Calculated properties

## In2S (P31m)
r2SCAN meta-GGA results
unit cell dimension a: 6.696 angstrom
unit-cell parameter c: 5.940 angstrom
D_calc: 5.652 g/cm3
⟨d_NN⟩: 2.748 angstrom
shortest interatomic contact: 2.691 angstrom
experiment: In2S (phase not stated): density = 5.87 g/cm³